compound & symmetry & method & remark & atomic volume [A^3/atom] \\
\hline
ZrCu2SeS2 & Cm & PET-OMAD-S+D3(BJ) (machine-learned potential) & - & 17.8 \\
Ni2Ag3 & R-3m & HISS & doubtful & 15.5 \\